Computed values

InGaZnO4 (R3m) with Ge on 6.25% of the Zn sites (7.7×10²⁰ cm⁻³), crystal with Ga and Zn in separate layers, periodic array of neutral dopants, at the undoped r2SCAN lattice, no spin-orbit coupling; r2SCAN (remark: the same calculation in HSE06 missed its lab check); optical effective mass along c (undoped host with as many electrons in rigid bands): 0.606 m_e; optical effective mass perpendicular to c (undoped host with as many electrons in rigid bands): 0.458 m_e
GaN (P63mc) with Te on 2.08% of the N sites (9.2×10²⁰ cm⁻³), periodic array of neutral dopants, at the undoped r2SCAN lattice, no spin-orbit coupling; TASK on r2SCAN geometries (remark: the same calculation in HSE06 missed its lab check); optical effective mass along c (undoped host with as many electrons in rigid bands): 0.374 m_e; optical effective mass perpendicular to c (undoped host with as many electrons in rigid bands): 0.425 m_e
GaN (space group P6_3mc) doped with 9.2×10²⁰ cm⁻³ of Zn replacing 2.08% of the Ga atoms, periodically repeated neutral dopants, lattice constants fixed at the undoped r2SCAN values, no SOC; HSE06 on r2SCAN geometries (remark: this method missed its lab check); optical effective mass along c (undoped host with as many holes in rigid bands): 1.37 m_e; optical effective mass perpendicular to c (undoped host with as many holes in rigid bands): 1.38 m_e
S-site-doped 2H-MoS₂ (P63/mmc) with an atomic ratio P/(S + P) of 2.08% (7.7×10²⁰ cm⁻³), bulk layered material, ordered neutral dopants, lattice constants fixed at pristine r2SCAN+rVV10 values, SOC neglected; LAK on r2SCAN+rVV10 geometries (remark: the same calculation in HSE06 missed its lab check); optical effective mass along c (undoped host with as many holes in rigid bands): 1.05 m_e; optical effective mass perpendicular to c (undoped host with as many holes in rigid bands): 0.781 m_e
W-site-doped 2H-WS₂ (P63/mmc) with an atomic ratio Nb/(W + Nb) of 4.17% (7.7×10²⁰ cm⁻³), bulk layered material, ordered neutral dopants, lattice constants fixed at pristine r2SCAN+rVV10 values, SOC neglected; r2SCAN on r2SCAN+rVV10 geometries (remark: the same calculation in HSE06 missed its lab check); optical effective mass along c (undoped host with as many holes in rigid bands): 0.957 m_e; optical effective mass perpendicular to c (undoped host with as many holes in rigid bands): 0.728 m_e
Si₃Ge in the P-4m2 structure with 6.25% substitution of Ge by Ga (7.5×10²⁰ cm⁻³), periodically doped ordered alloy, neutral impurities, r2SCAN cell parameters from before doping, excluding SOC; HSE06 on r2SCAN geometries (remark: this method missed its lab check); optical effective mass along c (undoped host with as many holes in rigid bands): 0.347 m_e; optical effective mass perpendicular to c (undoped host with as many holes in rigid bands): 0.349 m_e
Si₃Ge in the P-4m2 structure with 2.08% substitution of Ge by As (2.5×10²⁰ cm⁻³), periodically doped ordered alloy, neutral impurities, r2SCAN cell parameters from before doping, excluding SOC; LAK on r2SCAN geometries (remark: the same calculation in HSE06 missed its lab check); optical effective mass along c (undoped host with as many electrons in rigid bands): 0.359 m_e; optical effective mass perpendicular to c (undoped host with as many electrons in rigid bands): 0.515 m_e
heavily P-doped 4H-SiC (P6_3mc) with 2.78% substitution on the C sublattice (1.3×10²¹ cm⁻³), neutral impurity under periodic boundary conditions, hexagonal-layer site surrounded by 4 Si, site-symmetry group 3m, cell held at the undoped r2SCAN lattice, without spin-orbit coupling; HSE06 on r2SCAN geometries (remark: this method missed its lab check; another form is close in energy, and other methods may prefer it); optical effective mass along c (undoped host with as many electrons in rigid bands): 0.695 m_e; optical effective mass perpendicular to c (undoped host with as many electrons in rigid bands): 0.365 m_e
heavily As-doped 4H-SiC (P6_3mc) with 2.08% substitution on the Si sublattice (1.0×10²¹ cm⁻³), periodic supercell, dopant charge state q = 0, k site next to 4 C, undoped r2SCAN cell parameters, site point group 3m, SOC not included; r2SCAN (remark: the same calculation in HSE06 missed its lab check; another form is close in energy, and other methods may prefer it); optical effective mass along c (undoped host with as many electrons in rigid bands): 0.613 m_e; optical effective mass perpendicular to c (undoped host with as many electrons in rigid bands): 0.374 m_e
GaN (space group P6_3mc) doped with 6.1×10²⁰ cm⁻³ of Sn replacing 1.39% of the Ga atoms, periodically repeated neutral dopants, lattice constants fixed at the undoped r2SCAN values, no SOC; r2SCAN (remark: the same calculation in HSE06 missed its lab check); optical effective mass along c (undoped host with as many electrons in rigid bands): 0.343 m_e; optical effective mass perpendicular to c (undoped host with as many electrons in rigid bands): 0.386 m_e
Nb-substituted 2H-MoSe₂ (P63/mmc, 12.5% of the Mo sublattice, 2.0×10²¹ dopants/cm³), bulk layered material, ordered neutral dopants, lattice constants fixed at pristine r2SCAN+rVV10 values, SOC neglected; TASK on r2SCAN+rVV10 geometries (remark: the same calculation in HSE06 missed its lab check); optical effective mass along c (undoped host with as many holes in rigid bands): 1.59 m_e; optical effective mass perpendicular to c (undoped host with as many holes in rigid bands): 0.857 m_e
R3m-phase InGaZnO₄ doped on the Ga site at Nb/(Nb + Ga) = 11.1 at.% (1.4×10²¹ Nb atoms/cm³), crystal with separate Ga and Zn layers, neutral dopants in a periodic supercell, undoped r2SCAN lattice parameters, C_s site symmetry, without SOC; TASK on r2SCAN geometries (remark: the same calculation in HSE06 missed its lab check; another form is close in energy, and other methods may prefer it); optical effective mass along c (undoped host with as many electrons in rigid bands): 0.557 m_e; optical effective mass perpendicular to c (undoped host with as many electrons in rigid bands): 0.444 m_e
InGaZnO₄ (R3m) with [Nb_Ga] = 7.7×10²⁰ cm⁻³ (6.25% of all Ga sites), crystal with separate Ga and Zn layers, neutral dopants in a periodic supercell, undoped r2SCAN lattice parameters, C_s site symmetry, without SOC; r2SCAN (remark: the same calculation in HSE06 missed its lab check; another form is close in energy, and other methods may prefer it); optical effective mass along c (undoped host with as many electrons in rigid bands): 0.395 m_e; optical effective mass perpendicular to c (undoped host with as many electrons in rigid bands): 0.389 m_e
GaN (space group P6_3mc) doped with 6.1×10²⁰ cm⁻³ of Mg replacing 1.39% of the Ga atoms, periodically repeated neutral dopants, lattice constants fixed at the undoped r2SCAN values, no SOC; r2SCAN (remark: the same calculation in HSE06 missed its lab check); optical effective mass along c (undoped host with as many holes in rigid bands): 1.53 m_e; optical effective mass perpendicular to c (undoped host with as many holes in rigid bands): 1.45 m_e
R3m-phase InGaZnO₄ doped on the In site at Ti/(Ti + In) = 25 at.% (3.1×10²¹ Ti atoms/cm³), non-SOC calculation, crystal with distinct Ga and Zn layers, ordered array of charge-neutral dopants, undoped lattice constants from r2SCAN; TASK on r2SCAN geometries (remark: the same calculation in HSE06 missed its lab check; dopant states pin the Fermi level, so the carrier count is an estimate); optical effective mass along c (undoped host with as many electrons in rigid bands): 0.325 m_e; optical effective mass perpendicular to c (undoped host with as many electrons in rigid bands): 0.324 m_e
ZnO (space group P63mc) doped with 1.2×10²¹ cm⁻³ H (2.78% of the O sublattice), neutral impurities periodically arranged on sites of 3m symmetry, undoped crystal's r2SCAN cell dimensions, no spin-orbit interaction; LAK on r2SCAN geometries (remark: the same calculation in HSE06 missed its lab check; another form is close in energy, and other methods may prefer it); optical effective mass along c (undoped host with as many electrons in rigid bands): 0.458 m_e; optical effective mass perpendicular to c (undoped host with as many electrons in rigid bands): 0.475 m_e